First-principles data

Task: estimate the r²SCAN with spin–orbit coupling result for Fe3Pt2 [I4/mmm].
Answer: orbital magnetic moment of platinum with spins along c 0.087 μB and m_orb(Pt) for M ∥ a 0.088 μB

Q: What does r²SCAN with spin–orbit coupling give for CoNi5Pd12 [Cmmm]?
A: The orbital magnetic moment of cobalt with spins along the b axis is 0.093 μB.

Task: estimate the r²SCAN+rVV10 result for mercuric amidochloride [Pmma] (at a temperature of 300 K).
Answer: ω at 50% κph accumulation (100 nm grains) 58 cm-1

Task: estimate the r²SCAN result for NaTlIrF6 [P-31c].
Answer: size of the spin moment per iridium atom with spin-orbit interaction included 0.09 μB and total spin magnetic moment with spin-orbit coupling 0.20 μB per formula unit

Task: estimate the r²SCAN with HSE06 band edges result for interstitial H in NiAs-type BaO [P63/mmc] (in the growth that favours it most) (remark: further charges may be stable).
Answer: formation energy E_f of the defect with charge +1 for a Fermi level at the top of the valence band -1.29 eV

Task: estimate the r²SCAN result for FeTaTe3 [P21/m].
Answer: avg. spin mag. moment per Fe (own + induced) 2.77 μB and avg. spin mag. moment per Ta (own + induced) 0.28 μB

Task: estimate the r²SCAN+rVV10 result for Rb2MgPaS4 [P2/m].
Answer: Vzz at the Mg nucleus -0.35 ×10²¹ V/m², EFG asymmetry (Mg) 0.65, magnitude of e²qQ/h at the Mg site 1.68 MHz and position of the highest-frequency peak in the magnesium NQR spectrum 0.471 MHz

Task: estimate the HSE06 with spin–orbit coupling result for holes in hexagonal ZIS [P-3m1].
Answer: maximum power factor divided by relaxation time at 300 K 8.4 ×10¹⁰ W/(m K² s), maximum power factor divided by relaxation time at 600 K 15 ×10¹⁰ W/(m K² s) and maximum power factor divided by relaxation time at 900 K 21 ×10¹⁰ W/(m K² s)